## tetragonal K2UO4 [#139], (001) face
band alignment in G0W0 (on r2SCAN's bands) results
E_vac − E_VBM at the G0W0 level: 5.30 eV
E_vac − E_CBM (G_0W_0): 0.30 eV